vdW-DF-cx run on monoclinic nickel palladium selenide (Ni₃Pd₅Se₈) (#12) (remark: doubtful: it includes the strain energy of another functional's geometry) finished: ΔH_mix relative to PdSe (P63/mmc) and NiSe (P63/mmc) = 34.39 meV/atom